DFT results

Q: What does derived from Berry phases for the Born charges (r2SCAN+U) give for Ti3Cu2O8 in #12?
A: The largest principal Born effective charge of Ti is 7.29 e.